DFT results

Ta4Nb4CP7 in Imm2 | PET-OMat-S (machine-learned potential) | shear modulus (VRH average) 109.9 GPa | Young's modulus E in the Hill approximation 277.6 GPa | highest Γ-point phonon frequency of the simulation cell 436.9 cm^-1 | enthalpy of mixing ΔH_mix from the Pmm2 end members TaNbP2 and TaNbC2 52.14 meV atom⁻¹